At the LAK on r²SCAN geometries level, a Zn atom (bonded to 4 O; 3.09 Å from the defect) at an O vacancy (charge +2; the missing O was bonded to 1 In and 2 Ga; nearest metals Ga at 2.4 Å, Zn at 2.7 Å, Ga at 2.7 Å, In at 2.8 Å and Zn at 2.8 Å) in amorphous InGaZnO4 (cooled at 3 K/ps) (remark: such values missed their lab check; a learned potential made the glass) shows a C_Q (e²qQ/h) of ⁶⁷Zn of 34.1 MHz.